DFT results

Compound  Space group  System  Theory  Result
tetragonal Nb4CuAl  I422  -  DFT-r2SCAN  lowest zone-center optical phonon frequency (negative if imaginary) 98.26 cm-1
CaMg2Ag2  I4/mmm  -1% biaxial strain in the (100) plane  PET-OMat-S (machine-learned potential)  lowest zone-center optical phonon frequency (negative if imaginary) 74.30 cm-1
orthorhombic Al3PAs2  Imm2  -  PET-OMat-S (machine-learned potential)  lowest zone-center optical phonon frequency (negative if imaginary) 94.08 cm-1; mean phonon thermal conductivity κph at a temperature of 300 K 44.04 W/m·K; average κL at 300 K (isotopically pure) 44.04 W/m·K
rhombohedral ZnSnSe3  R-3  -  SevenNet-0 (machine-learned potential)  lowest zone-center optical phonon frequency (negative if imaginary) 37.67 cm-1
cubic Ba3SiO5  P-43m  -  DFT-PBEsol  lowest zone-center optical phonon frequency (negative if imaginary) 43.08 cm-1; mean clamped-ion dielectric constant 3.604; orientationally averaged refractive index in the long-wavelength limit 1.899; ne − no 0.000
rhombohedral Ba3In4O9  R-3  -  DFT-r2SCAN  lowest zone-center optical phonon frequency (negative if imaginary) -75.87 cm-1; mean clamped-ion dielectric constant 4.302; orientationally averaged refractive index in the long-wavelength limit 2.074; ne − no 0.045
rhombohedral InTe  R3m  -  rev-vdW-DF2  lowest zone-center optical phonon frequency (negative if imaginary) 32.26 cm-1
trigonal BaPb2Te3  P-3m1  constrained to the BaSn2Te3 lattice  DFT-r2SCAN  lowest zone-center optical phonon frequency (negative if imaginary) 41.97 cm-1
hexagonal Ta3Nb2CN4  P-6m2  -  DFT-PBEsol  lowest zone-center optical phonon frequency (negative if imaginary) 87.97 cm-1; ρph(300 K) in the ab plane 14.72 μΩ cm; phonon-limited electrical resistivity ρc at 300 K 158.2 μΩ cm; λ 0.198; electron mean free path at 300 K 10.06 nm
cubic Ba2AlNbO6  Fm-3m  constrained to the Ba2AlBiO6 lattice  DFT-PBEsol  lowest zone-center optical phonon frequency (negative if imaginary) 118.3 cm-1
monoclinic Zn5S2SeTe2  Cm  biaxial ε∥ = +2%, (001) plane  DFT-PBEsol  lowest zone-center optical phonon frequency (negative if imaginary) 50.83 cm-1
tetragonal SrGa3Al4  P4/mmm  -  HSE12  lowest zone-center optical phonon frequency (negative if imaginary) 58.54 cm-1
Au2AgZn  P4/mmm  at 6 GPa  vdW-DF2  lowest zone-center optical phonon frequency (negative if imaginary) 68.17 cm-1
tetragonal Zr2InSn  P4/mmm  -  DFT-HSE06  lowest zone-center optical phonon frequency (negative if imaginary) 87.07 cm-1
tetragonal Sc2AuAl  P4/mmm  -  DFT-HSE06  lowest zone-center optical phonon frequency (negative if imaginary) 89.60 cm-1
tetragonal Mg2Sc2Ni  I4/mmm  (001) biaxial strain, ε∥ = +2%, ε⊥ = 0  DFT-HSE06  lowest zone-center optical phonon frequency (negative if imaginary) 101.2 cm-1